Calculated properties

r2SCAN run on Sc2Rh5AgB2 (space group Cmmm) finished: volume = 14.1 Å³/atom
r2SCAN run on Fe3IrN (space group Pm-3m) finished: net magnetic moment μ = 1.90 μB per atom
r2SCAN run on RbKLaSbO5 (space group P4/nmm) finished: enthalpy of formation = -2.31 eV per atom
r2SCAN run on Ni6Be3C (space group Cmmm) finished: volume = 9.2 Å³/atom
PBE run on RbCuS (space group Cmcm) finished: density = 2.84 g/cm3, energy relative to the most stable decomposition products = 11 meV/atom, crystal binding energy relative to isolated atoms = 3.20 eV per atom
r2SCAN run on RbMn2Cl2F5 (space group I4/mmm) finished: maximum magnetic moment on an individual atom = 3.50 Bohr magnetons, spontaneous magnetization = 0.53 T, absolute value of the spin polarization at EF = 100 %, energy advantage of parallel spin alignment over the best alternative arrangement = 6 meV per magnetic atom
PBE run on TaVGeC (space group P63mc) finished: calculated band gap Eg = 0.00 eV
HSE06 run on RbBeP (space group Cmcm) finished: calculated band gap Eg = 1.49 eV